First-principles data

crystal  space group  system  functional  work function [eV]
Ti5In2Sb  I4/mmm  (100) surface, 10.4 Å film  DFT (PBEsol)  4.13